Cd3PbSe4 [R3m] by DFT (LDA) → directionally averaged hole effective mass (harmonic mean) 0.639 m_e